{"compound": "isolated W adatom on Cu(100) whose top layer contains Zn at a fraction of 1/4", "method": "r2SCAN+rVV10", "remark": "not checked against measurements; the adatom is metastable, as it's lower once it enters or rearranges the surface; functionals disagree on its spin; the added element's arrangement is assumed", "hopping diffusion barrier E_hop along the lowest-barrier direction [eV]": 0.741, "adatom–substrate atom exchange barrier [eV]": 0.545}